First-principles data

Calculations on a (101̄0)-oriented surface of In₃Al₃P₃Sb₂As (P31m) (6.3 Å film) with r2SCAN meta-GGA yield an ionization potential (IP) of 5.36 eV. Calculations on a (001)-oriented surface of monoclinic GaAlO₃ (C2/m) (16.5 Å film) with HSE06@PBE yield an ionization potential (IP) of 8.15 eV. Calculations on a 2D sheet of InGaSe₂ with HSE03 (remark: doubtful) yield an ionization potential (IP) of 5.61 eV. Calculations on a 2D sheet of Ga₂TeSe (P6₃mc) (3 layers) with PBE+D3 (remark: doubtful) yield an ionization potential (IP) of 4.50 eV. Calculations on a (110) film of InAs (about 13 Å thick, with Sb for the outermost As) with PBE0@PBE yield an ionization potential (IP) of 5.19 eV. Calculations on a (001)-oriented surface of MgGeO₂ (Pnma) (5.0 Å film) with DFT-LDA yield an ionization potential (IP) of 6.18 eV. With DFT-LDA, we obtain for a (110)-oriented surface of rutile HfO₂ (6.8 Å film) an ionization potential (IP) of 7.83 eV. Calculations on a (101̄0)-oriented surface of MgCdZnTe₃ (P6₃mc) (11.6 Å film) with DFT-LDA yield an ionization potential (IP) of 5.54 eV. Calculations on a (010)-oriented surface of AlGa₅P₆ (Cm) (11.7 Å film) with revPBE+D3(BJ) yield an ionization potential (IP) of 5.38 eV. With DFT (PBEsol), we obtain for a 2D sheet of Pb₄TeSe₃ (remark: doubtful) an ionization potential (IP) of 4.41 eV. Calculations on a neutral vacant Te site (site 4 of 4) in a sheet of BiSbSeTe₂ (20-atom cell) with r2SCAN meta-GGA (remark: doubtful) yield an ionization potential (IP) of 4.88 eV. Calculations on a (001)-oriented surface of KSbS₂ (C2/c) (11.7 Å film) with DFT (PBEsol) yield an ionization potential (IP) of 4.72 eV. Calculations on a (010)-oriented surface of ScAl₅N₆ (C2/m) (13.2 Å film) with rev-vdW-DF2 yield an ionization potential (IP) of 4.83 eV. With PW91, we obtain for a (010)-oriented surface of Cd₂ZnS₂Se (Imm2) (4.1 Å film) an ionization potential (IP) of 5.60 eV. Calculations on a (112̄0)-oriented surface of LiAlS₂ (P3m1) (5.6 Å film) with HSE03 yield an ionization potential (IP) of 6.92 eV. With PBE0@PBE, we obtain for a (010)-oriented surface of InGa₂Al₂As₅ (Cm) (6.2 Å film) an ionization potential (IP) of 5.90 eV.